Relaxed structures from a DFT study of interstitial C at the (112)[1-10] symmetric tilt grain boundary in θ-CuAl2

They can include metastable forms and reference structures, such as a clean host or a free molecule. Learned potentials proposed many of the starting structures, and made any amorphous part.

A slab (92 Al, 1 C and 46 Cu atoms), relaxed in r2SCAN with the first 26 atoms held:
139
Lattice="8.4873 4.8752 0 0 9.7504 0 0 0 36.73" pbc="T T F"
Al 4.653 9.861 16.33
Cu 5.326 12.283 16.344
Cu 1.134 2.365 16.442
Cu 1.128 7.278 16.404
Cu 5.34 7.372 16.353
Al 7.498 8.501 16.944
Al 7.402 13.268 17.236
Al 3.289 3.054 17.622
Al 3.202 7.982 17.62
Al 0.022 5.878 18.091
Al 8.321 5.877 18.073
Cu 2.542 5.522 18.235
Cu 2.274 10.495 18.33
Al 5.314 6.227 18.544
Cu 5.461 8.673 18.502
Al 5.428 11.358 18.605
Al 1.071 3.484 19.176
Al 1.094 8.432 19.334
Cu 7.394 7.242 19.864
Cu 7.496 12.094 19.878
Cu 3.29 2.313 19.969
Cu 3.291 7.186 19.957
Al 6.75 4.679 20.083
Al 3.899 9.619 20.14
Al 6.899 9.654 20.135
Al 3.986 4.658 20.159
Al 3.204 8.315 6.54
Al 3.198 3.481 6.974
Cu 3.197 6.042 7.176
Al 7.554 6.229 7.54
Al 7.321 11.1 7.54
Al 1.127 4.962 7.658
Al 5.256 4.968 7.691
Cu 1.131 7.435 7.789
Cu 5.269 7.443 7.801
Cu 1.135 2.538 7.916
Cu 5.262 12.294 7.931
Al 1.747 9.944 7.951
Al 4.639 9.948 7.978
Al 7.389 8.646 8.602
Al 7.489 13.518 8.594
Al 3.203 7.394 9.345
Al 3.202 2.4 9.468
Cu 1.093 3.789 10.001
Cu 5.311 3.795 10.025
Al 0.332 6.221 10.021
Al 6.063 6.238 10.044
Cu 1.067 8.615 10.006
Cu 5.325 8.626 10.04
Al 0.315 1.347 10.059
Al 6.084 11.108 10.081
Al 3.201 5.058 10.678
Al 3.195 9.831 10.708
Al 7.441 8.579 11.434
Al 7.438 13.453 11.435
Al 1.836 2.514 12.093
Cu 1.075 4.947 12.101
Cu 5.317 4.962 12.13
Al 1.843 7.389 12.084
Al 4.542 7.404 12.113
Cu 1.065 9.821 12.103
Cu 5.322 9.842 12.146
Al 4.555 12.285 12.12
Al 7.44 6.228 12.747
Al 7.441 11.098 12.753
Al 3.197 4.882 13.524
Al 3.191 9.725 13.518
Al 0.256 3.645 14.148
Cu 1.068 1.268 14.18
Al 6.098 3.705 14.209
Cu 1.06 6.145 14.174
Cu 5.325 6.171 14.214
Al 0.272 8.526 14.159
Al 6.085 8.588 14.227
Cu 5.314 11.037 14.23
Al 3.187 2.526 14.854
Al 3.193 7.406 14.863
Al 7.443 5.949 15.543
Al 7.452 10.948 15.56
Al 1.78 4.774 16.069
Al 1.815 9.68 16.084
Al 4.601 4.946 16.242
Al 1.136 1.103 20.705
Al 1.178 5.889 20.693
Al 5.372 7.293 21.383
Al 5.407 12.132 21.386
Al 2.466 3.542 22.138
Cu 3.269 6.015 22.124
Cu 7.495 6.045 22.05
Al 2.49 8.42 22.125
Al 8.294 8.428 22.107
Cu 3.28 10.912 22.139
Cu 7.547 10.922 22.101
Al 8.31 13.33 22.063
Al 5.388 4.746 22.762
Al 5.402 9.602 22.763
Al 1.143 1.241 23.514
Al 1.159 6.081 23.544
Cu 7.526 4.848 24.126
Al 6.749 12.139 24.149
Al 4.027 2.401 24.246
Cu 3.274 4.81 24.204
Al 4.036 7.265 24.204
Al 6.756 7.277 24.215
Cu 3.268 9.708 24.189
Cu 7.513 9.683 24.178
Al 1.17 8.445 24.812
Al 1.151 3.581 24.877
Al 5.404 4.903 25.592
Al 5.405 9.771 25.574
Al 8.291 6.084 26.248
Al 8.338 10.946 26.17
Cu 7.538 13.388 26.17
Al 2.619 6.082 26.322
Cu 3.288 8.512 26.277
Al 2.526 10.949 26.289
Cu 3.258 3.659 26.366
Cu 7.52 8.536 26.367
Al 5.384 7.266 26.893
Al 5.383 12.182 26.869
Al 1.162 8.364 27.612
Al 1.165 3.445 27.667
Cu 7.479 12.051 28.191
Al 7.198 4.709 28.39
Cu 3.397 2.301 28.473
Cu 3.309 7.227 28.5
Cu 7.418 7.153 28.501
Al 3.497 9.619 28.529
Al 7.667 9.702 28.735
Al 1.124 1.009 28.869
Al 3.078 4.782 28.89
Cu 5.537 8.555 29.296
C 1.108 4.664 29.434
Al 5.292 6.146 29.517
Al 5.484 11.047 29.531
Cu 5.27 3.695 29.569
Al 1.094 6.627 29.657
Al 0.668 3.026 30.405
Al 7.4 12.656 30.62

A slab (92 Al and 46 Cu atoms), relaxed in r2SCAN with the first 26 atoms held:
138
Lattice="8.4873 4.8752 0 0 9.7504 0 0 0 36.73" pbc="T T F"
Al 4.653 9.861 16.33
Cu 5.326 12.283 16.344
Cu 1.134 2.365 16.442
Cu 1.128 7.278 16.404
Cu 5.34 7.372 16.353
Al 7.498 8.501 16.944
Al 7.402 13.268 17.236
Al 3.289 3.054 17.622
Al 3.202 7.982 17.62
Al 0.022 5.878 18.091
Al 8.321 5.877 18.073
Cu 2.542 5.522 18.235
Cu 2.274 10.495 18.33
Al 5.314 6.227 18.544
Cu 5.461 8.673 18.502
Al 5.428 11.358 18.605
Al 1.071 3.484 19.176
Al 1.094 8.432 19.334
Cu 7.394 7.242 19.864
Cu 7.496 12.094 19.878
Cu 3.29 2.313 19.969
Cu 3.291 7.186 19.957
Al 6.75 4.679 20.083
Al 3.899 9.619 20.14
Al 6.899 9.654 20.135
Al 3.986 4.658 20.159
Al 3.208 8.312 6.538
Al 3.201 3.479 6.977
Cu 3.2 6.04 7.177
Al 7.558 6.226 7.54
Al 7.324 11.098 7.543
Al 1.129 4.959 7.658
Al 5.259 4.965 7.691
Cu 1.134 7.432 7.791
Cu 5.272 7.44 7.802
Cu 1.139 2.535 7.916
Cu 5.264 12.29 7.931
Al 1.75 9.941 7.952
Al 4.643 9.944 7.977
Al 7.392 8.643 8.603
Al 7.491 13.516 8.595
Al 3.206 7.393 9.345
Al 3.205 2.395 9.469
Cu 1.096 3.786 10.001
Cu 5.313 3.792 10.025
Al 0.334 6.218 10.022
Al 6.065 6.234 10.044
Cu 1.069 8.612 10.009
Cu 5.328 8.623 10.041
Al 0.317 1.344 10.06
Al 6.086 11.106 10.081
Al 3.203 5.056 10.678
Al 3.197 9.828 10.71
Al 7.443 8.576 11.435
Al 7.439 13.452 11.435
Al 1.839 2.511 12.093
Cu 1.078 4.944 12.101
Cu 5.318 4.959 12.131
Al 1.844 7.387 12.087
Al 4.544 7.402 12.113
Cu 1.066 9.818 12.104
Cu 5.325 9.838 12.147
Al 4.558 12.282 12.12
Al 7.442 6.226 12.746
Al 7.442 11.096 12.753
Al 3.198 4.88 13.525
Al 3.193 9.724 13.517
Al 0.259 3.643 14.149
Cu 1.069 1.266 14.18
Al 6.099 3.703 14.21
Cu 1.06 6.143 14.174
Cu 5.326 6.17 14.214
Al 0.274 8.525 14.163
Al 6.089 8.585 14.228
Cu 5.316 11.035 14.23
Al 3.189 2.524 14.854
Al 3.193 7.404 14.863
Al 7.444 5.952 15.542
Al 7.453 10.95 15.56
Al 1.78 4.773 16.07
Al 1.816 9.68 16.085
Al 4.599 4.946 16.241
Al 1.137 1.102 20.711
Al 1.178 5.896 20.695
Al 5.378 7.299 21.384
Al 5.402 12.134 21.39
Al 2.466 3.54 22.122
Cu 3.275 6.024 22.117
Cu 7.498 6.037 22.061
Al 2.488 8.426 22.139
Al 8.292 8.429 22.095
Cu 3.273 10.904 22.145
Cu 7.542 10.933 22.097
Al 8.307 13.332 22.078
Al 5.396 4.746 22.772
Al 5.391 9.607 22.779
Al 1.142 1.224 23.532
Al 1.156 6.098 23.548
Al 4.045 2.395 24.226
Cu 3.279 4.818 24.181
Cu 7.528 4.84 24.164
Al 4.025 7.27 24.225
Al 6.742 7.27 24.189
Cu 3.265 9.704 24.218
Cu 7.502 9.699 24.164
Al 6.764 12.146 24.179
Al 1.148 3.581 24.793
Al 1.166 8.447 24.857
Al 5.404 4.893 25.611
Al 5.393 9.804 25.622
Al 8.326 10.921 26.189
Cu 7.542 13.393 26.245
Cu 3.288 3.641 26.308
Al 2.571 6.066 26.295
Al 8.275 6.088 26.268
Cu 3.278 8.509 26.342
Cu 7.475 8.508 26.295
Al 2.546 10.958 26.32
Al 5.387 7.254 26.889
Al 5.359 12.19 26.953
Al 1.144 3.465 27.46
Al 1.161 8.318 27.698
Cu 7.499 12.01 28.244
Al 7.358 4.701 28.541
Cu 3.275 7.164 28.546
Cu 7.472 7.197 28.55
Cu 3.292 2.337 28.607
Al 3.376 9.608 28.622
Al 7.515 9.635 28.649
Al 3.26 4.743 28.718
Al 1.12 1.14 28.991
Cu 5.421 8.509 29.245
Cu 5.4 3.629 29.496
Al 5.365 6.119 29.501
Al 1.11 6.289 29.623
Al 5.403 10.982 29.576
Al 1.114 3.575 30.124
Al 7.454 12.369 30.686
